DFT results

- Ba2Ca2Cu2Ga2O6SeS (P21/m): HSE06+D3 computed fundamental gap including spin–orbit effects 1.72 eV, density 5.80 g/cc, decomposition energy (negative if stable) 67 meV/atom
- Ca36N11HTe18 (C2): HSEsol computed fundamental gap including spin–orbit effects 0.87 eV, density 4.03 g/cc, decomposition energy (negative if stable) 15 meV/atom